Calculated properties

Calculations on Hf_Ta in L12 TaCo3 (Pm-3m) (1 in 8) with PBEsol yield a density of states within about 0.4 eV of the Fermi level of 1.133 states/eV per atom. Calculations on CrMnSb2O8 (Cmmm) with PBEsol (remark: not the ground state) yield a density of states within about 0.4 eV of the Fermi level of 0.247 states/eV per atom, a spin polarisation near the Fermi level of 45.87 %, a shear modulus (Hill average) of 89.90 GPa, a Young's modulus (Hill average) of 233.0 GPa, a largest spin moment on one atom of 3.099 μB and a Poisson's ratio (Hill average) of 0.296.